Calculated properties

Calculations on a 2D slab of PbCl₂ (lead chloride) (-0.5% uniaxial strain along a shortest lattice vector) with GGA-PBEsol yield an electron affinity of 4.29 eV.
With GGA-PBEsol, we obtain for a 2D slab of InSbTe₃ (+1.5% biaxial strain in its plane) (remark: doubtful) an electron affinity of 4.64 eV.
Calculations on a 2D slab of PtZrSnSe₆ with HSEsol yield an electron affinity of 4.85 eV.
Calculations on a 2D slab of As₂Se₃ (arsenic triselenide) with GGA-PBE yield an electron affinity of 4.74 eV.
With PW91, we obtain for a 2D slab of SnGeBi₄Te₈ an electron affinity of 4.29 eV.
With GGA-PBEsol, we obtain for a sheet of Cu2WS4 (+4% uniaxial strain in its plane, at right angles to a shortest lattice vector, other dimensions held) an electron affinity of 4.22 eV.
With LDA, we obtain for a sheet of Zn3CdBr8 an electron affinity of 4.02 eV.
With r²SCAN, we obtain for a 2D slab of VOBr (vanadium(III) oxybromide) (+2% biaxial strain in its plane) an electron affinity of 5.37 eV.
With optB88-vdW, we obtain for a sheet of CaH4HgO4 an electron affinity of 2.54 eV.
With PBE0@PBE, we obtain for a 2D slab of WTe₂ (tungsten ditelluride) (+1.6% biaxial strain in its plane) an electron affinity of 3.07 eV.
Calculations on a sheet of Sb2Se2Te (-1.5% biaxial strain in its plane) with HSE06@PBE yield an electron affinity of 4.27 eV.
With GGA-PBE, we obtain for a 2D slab of WPI (on the lattice of WPBr) (remark: doubtful) an electron affinity of 5.47 eV.
With LDA, we obtain for a 2D slab of GeBi₂STe₃ (+1.5% uniaxial strain in its plane, at right angles to a shortest lattice vector) (remark: doubtful) an electron affinity of 5.28 eV.
Calculations on a 2D slab of ordered SnS₀.₅Se₁.₅ with GGA-PBEsol (remark: doubtful) yield an electron affinity of 5.23 eV.
Calculations on a 2D slab of Al₆Se₅S with SCAN yield an electron affinity of 3.80 eV.
With GGA-PBEsol, we obtain for a 2D slab of CdTiCl₆ (+0.8% biaxial strain in its plane) an electron affinity of 5.76 eV.